amorphous In-Ga oxide (In:Ga = 1:2), Ga atom (bonded to 4 O at 1.83 to 1.89 Å), defect-free, quenched sample 8 by HSE06 on r2SCAN geometries (remark: such values missed their lab check; a learned potential made the glass) -> ⁷¹Ga QCC (C_Q) 24.0 MHz
amorphous oxide with a metal composition of In:Ga:Zn = 1:4:1, Ga atom (bonded to 4 O at 1.81 to 1.94 Å), quenched structure 4, no defects by DFT (r2SCAN) (remark: such values missed their lab check; a learned potential made the glass) -> ⁷¹Ga QCC (C_Q) 19.5 MHz, η_Q 0.83
non-crystalline Ga-Zn oxide of metal composition Ga:Zn = 5:1, Ga atom (bonded to 4 O; 3.60 Å from the defect) at interstitial H (charge -1; as a hydroxyl; nearest metals Ga at 2.4 Å, Ga at 2.5 Å, Ga at 2.6 Å, Ga at 2.6 Å and Ga at 2.9 Å) by LAK on r2SCAN geometries (remark: such values missed their lab check; a learned potential made the glass; metals trap two of the electrons; includes a lasting rearrangement of the glass) -> ⁷¹Ga QCC (C_Q) 18.4 MHz
non-crystalline In-Ga oxide of metal composition In:Ga = 1:5, Ga atom (bonded to 4 O; 3.82 Å from the defect) at an O vacancy holding one H (charge +1; as H on metal; the missing O was bonded to 3 Ga; nearest metals Ga at 1.7 Å, Ga at 2.1 Å, Ga at 2.2 Å, Ga at 3.4 Å and Ga at 3.6 Å) by HSE06 on r2SCAN geometries (remark: such values missed their lab check; a learned potential made the glass; the structure isn't a minimum in HSE06) -> ⁷¹Ga QCC (C_Q) 25.6 MHz
amorphous oxide with a metal composition of In:Ga:Zn = 2:3:1, Ga atom (bonded to 4 O; 3.20 Å from the defect) at interstitial H (charge -1; as a hydroxyl; nearest metals Zn at 2.3 Å, Ga at 2.5 Å, In at 2.7 Å, In at 3.0 Å and Ga at 3.1 Å) by LAK on r2SCAN geometries (remark: such values missed their lab check; a learned potential made the glass; it may ionize in a larger cell; metals trap two of the electrons, and in HSE06 such forms are almost never as stable as charge +1; includes a lasting rearrangement of the glass) -> ⁷¹Ga QCC (C_Q) -8.9 MHz
non-crystalline Ga-Zn oxide of metal composition Ga:Zn = 2:1, Ga atom (bonded to 4 O; 3.49 Å from the defect) at interstitial H (charge -1; as H on metal; nearest metals Ga at 1.6 Å, Ga at 2.0 Å, Ga at 2.5 Å, Ga at 3.1 Å and Zn at 3.4 Å) by HSE06 on r2SCAN geometries (remark: such values missed their lab check; a learned potential made the glass; usually not the lowest form at this charge; the sign means little, as η is near 1) -> ⁷¹Ga QCC (C_Q) 16.4 MHz
amorphous-phase Ga2O3, Ga atom (neighbours O at 1.77, 1.84, 1.89 and 1.93 Å; nearest metal Ga at 3.11 Å; 2.41 Å from the defect) at interstitial H (charge +1; as a hydroxyl; nearest metals Ga at 2.4 Å, Ga at 2.5 Å, Ga at 2.7 Å, Ga at 3.0 Å and Ga at 3.5 Å) by HSE06 on r2SCAN geometries (remark: such values missed their lab check; a learned potential made the glass; includes a lasting rearrangement of the glass) -> ⁷¹Ga QCC (C_Q) -25.0 MHz, η_Q 0.76